Simulation summary

Within DD-PBE0 on HSE06 geometries, Cd on Sn's site in rutile SnO2 (space group P42/mnm) (charge -1, spin 1/2, about C2h symmetry, nucleus: O with 2 Sn at 2.04 Å and 1 Cd at 2.15 Å, with the most spin, mean of 2 alike) is found to have an isotropic ¹⁷O hyperfine coupling a of -45.1 MHz, an axial ¹⁷O hyperfine coupling b (A∥ = a + 2b) of -42.6 MHz, a quadrupole coupling eQVzz/h of ¹⁷O of 8.42 MHz and a net spin on the atom (in its Voronoi cell) of 0.263 electrons.